{"formula": "decomposition of surface-bound MoF6 to surface-bound MoF5 and F on Mo(321) with 10.8 coadsorbed O atoms per nm²", "case": "A = 1.11 nm²", "xc": "harmonic transition-state theory on optB88-vdW//rev-vdW-DF2", "remark": "the same calculation in rev-vdW-DF2 missed its lab check on clean surfaces' barriers; the layer rearranges into a higher form than its reference, and a lower one may exist; may be too fast, as any rise to the separated fragments isn't counted; further bonds break past the saddle", "base-10 logarithm of the reaction probability per incident gas molecule at 300 °C, if not blocked by the layer": 0.0}
{"formula": "HCOOH* → HCOO* + H* on Ir(111) with 2.5 Me-amd per nm²", "case": "1.61 nm² cell, Me-amd: N,N'-dimethylacetamidinate", "xc": "harmonic transition-state theory on RPBE//rev-vdW-DF2", "remark": "the barrier may be too high, as the path starts above the reactants' lowest state; any barrier to entering the layer is left out", "base-10 logarithm of the reaction probability per incident gas molecule at 300 °C, if not blocked by the layer": -7.6}
{"formula": "dissociation of adsorbed Si2Cl6 into SiCl2SiCl3* and Cl* on Si-terminated Mo3Si(110) bearing 3.0 CO per nm²", "case": "A = 1.35 nm²", "xc": "harmonic transition-state theory on optB88-vdW//rev-vdW-DF2", "remark": "the same calculation in rev-vdW-DF2 missed its lab check on clean surfaces' barriers; any barrier to entering the layer is left out; DFT didn't follow the whole path; may be too fast, as any rise to the separated fragments isn't counted", "base-10 logarithm of the reaction probability per incident gas molecule at 300 °C, if not blocked by the layer": -0.1}
{"formula": "reaction Ru(EtCp)2* → Ru(cyclo[C(CHCH3)CHCHCHCH])(EtCp)* + H* on Al-terminated RuAl(100) precovered with 13.6 H per nm²", "case": "A = 1.61 nm²", "xc": "harmonic transition-state theory on r2SCAN+rVV10//rev-vdW-DF2", "remark": "the same calculation in rev-vdW-DF2 missed its lab check on clean surfaces' barriers; any barrier to entering the layer is left out; may be too fast, as any rise to the separated fragments isn't counted", "base-10 logarithm of the reaction probability per incident gas molecule at 300 °C, if not blocked by the layer": -3.2}
{"formula": "HCl* → Cl* + H* on mixed Al/Co-terminated CoAl(110), Cl-precovered at 7.7 per nm²", "case": "A = 0.91 nm²", "xc": "harmonic transition-state theory on r2SCAN+rVV10//rev-vdW-DF2", "remark": "the same calculation in rev-vdW-DF2 missed its lab check on clean surfaces' barriers; any barrier to entering the layer is left out; the saddle is mainly another motion than the bond's breaking; the slab's lower magnetic state isn't used", "base-10 logarithm of the reaction probability per incident gas molecule at 300 °C, if not blocked by the layer": -3.0}
{"formula": "Ru(acac)3* → Ru(acac)2* + acac* on Si-precovered Ru(0001) (12.6 Si/nm²)", "case": "1.59 nm² cell, acac: acetylacetonate", "xc": "harmonic transition-state theory on RPBE//rev-vdW-DF2", "remark": "the layer has a lower arrangement that the search missed; the search may have missed a lower arrangement of the layer; the path may rise further; only an estimate, as no saddle converged; may be too fast, as any rise to the separated fragments isn't counted", "log10 of the reaction probability per gas-surface collision at 300 °C": -26.6}
{"formula": "reaction Co(iPr-amd)2* → Co(CH3CH(CH2)NC(CH3)NCH(CH3)CH3)(iPr-amd)* + H* on Co/Si-terminated CoSi(100) precovered with 2.6 CH3 per nm²", "case": "1.56 nm² cell, iPr-amd: N,N'-diisopropylacetamidinate", "xc": "harmonic transition-state theory on r2SCAN+rVV10//rev-vdW-DF2", "remark": "the same calculation in rev-vdW-DF2 missed its lab check on clean surfaces' barriers; the energy of spin polarization is rev-vdW-DF2's; the slab's lower magnetic state isn't used; may be too fast, as any rise to the separated fragments isn't counted; may be bound too weakly, as this method favours another spin", "base-10 logarithm of the reaction probability per incident gas molecule at 300 °C, if not blocked by the layer": 0.0}
{"formula": "step RuO4* → RuO3* + O* on Cl-precovered CsCl-type RuSi(110) (Ru/Si termination, 6.2 Cl nm⁻²)", "case": "A = 0.97 nm²", "xc": "harmonic transition-state theory on r2SCAN+rVV10//rev-vdW-DF2", "remark": "the same calculation in rev-vdW-DF2 missed its lab check on clean surfaces' barriers; the saddle has no imaginary mode on a rigid slab; the surface itself rearranges; the layer rearranges into a higher form than its reference, and a lower one may exist; the search may have missed a lower arrangement of the layer; may be too fast, as any rise to the separated fragments isn't counted", "base-10 logarithm of the reaction probability per incident gas molecule at 300 °C, if not blocked by the layer": 0.0}
{"formula": "HCHO* → HCO* + H* on Rh(111) with 2.5 Me-amd per nm²", "case": "1.57 nm² cell, Me-amd: N,N'-dimethylacetamidinate", "xc": "harmonic transition-state theory on RPBE//rev-vdW-DF2", "remark": "any barrier to entering the layer is left out", "base-10 logarithm of the reaction probability per incident gas molecule at 300 °C, if not blocked by the layer": -2.8}
{"formula": "SiH3Cl(a) → SiH3(a) + Cl(a) on Si-terminated t-MoSi2(112) predosed to a coverage of 5.6 I atoms/nm²", "case": "A = 1.24 nm²", "xc": "harmonic transition-state theory on optB88-vdW//rev-vdW-DF2", "remark": "the same calculation in rev-vdW-DF2 missed its lab check on clean surfaces' barriers; the barrier may be too high, as the path starts above the reactants' lowest state; the surface itself rearranges; the layer rearranges into a higher form than its reference, and a lower one may exist; the search may have missed a lower arrangement of the layer", "base-10 logarithm of the reaction probability per incident gas molecule at 300 °C, if not blocked by the layer": -14.8}
{"formula": "the reaction NiCp(NO)* → Ni(NO)* + (Cp)* on Ni-terminated δ-Ni2Si(100) (axes b < a < c) precovered with 22.9 Ni per nm²", "case": "1.05 nm² cell", "xc": "harmonic transition-state theory on r2SCAN+rVV10//rev-vdW-DF2", "remark": "the same calculation in rev-vdW-DF2 missed its lab check on clean surfaces' barriers; the saddle has no imaginary mode on a rigid slab; may include the slab's own magnetism; may be too fast, as any rise to the separated fragments isn't counted", "log10 of the reaction probability per gas-surface collision at 300 °C": 0.0}
{"formula": "the reaction SiH3CH3* → CH3* + SiH3* on Si-terminated C54-TiSi2(111) precovered with 10.3 CH3 per nm²", "case": "1.36 nm² cell", "xc": "harmonic transition-state theory on optB88-vdW//rev-vdW-DF2", "remark": "the same calculation in rev-vdW-DF2 missed its lab check on clean surfaces' barriers; the layer has a lower arrangement that the search missed; the surface itself rearranges; counts from the reactant's rearranged layer; may include a further rebuilding of the surface; the barrier may be too low, as DFT didn't follow the whole path", "base-10 logarithm of the reaction probability per incident gas molecule at 300 °C, if not blocked by the layer": -25.3}
{"formula": "the reaction Ta(CH3)3Cl2* → Ta(CH2)(CH3)2Cl2* + H* on Si-terminated TaSi2(10-12) precovered with 6.5 I per nm²", "case": "1.53 nm² cell", "xc": "harmonic transition-state theory on rev-vdW-DF2", "remark": "this method missed its lab check on clean surfaces' barriers; the surface itself rearranges; the layer rearranges into a higher form than its reference, and a lower one may exist; the search may have missed a lower arrangement of the layer; may be too fast, as any rise to the separated fragments isn't counted", "base-10 logarithm of the reaction probability per incident gas molecule at 300 °C, if not blocked by the layer": -21.3}
{"formula": "reaction Cu(hfac)(cod)* → Cu(hfac)* + cod* on Al-terminated θ-CuAl2(001) precovered with 1.6 hfac per nm²", "case": "1.83 nm² cell, cod: 1,5-cyclooctadiene, hfac: hexafluoroacetylacetonate", "xc": "harmonic transition-state theory on RPBE//rev-vdW-DF2", "remark": "the barrier may be far too high, as the path may not begin at the reactant's lowest pose; the surface itself rearranges; the layer rearranges into a higher form than its reference, and a lower one may exist; may be too fast, as any rise to the separated fragments isn't counted; further bonds break past the saddle", "base-10 logarithm of the reaction probability per incident gas molecule at 300 °C, if not blocked by the layer": -21.1}
{"formula": "reaction Ni(tmeda)Cl2* → Ni(CH3N(CH2)CH2CH2N(CH3)CH3)Cl2* + H* on Ni/Si-terminated NiSi(111) precovered with 7.8 Ni per nm²", "case": "1.54 nm² cell, tmeda: tetramethylethylenediamine", "xc": "harmonic transition-state theory on rev-vdW-DF2", "remark": "this method missed its lab check on clean surfaces' barriers; may be too fast, as any rise to the separated fragments isn't counted", "log10 of the reaction probability per gas-surface collision at 300 °C": 0.0}